Calculated properties

GaAs (gallium arsenide) by PBEsol -> radial distance R of the 4 nearest As atoms from Ga 2.46 Å, force constant k of the Ga–As stretch (4 nearest As atoms) 5.9 eV/Å²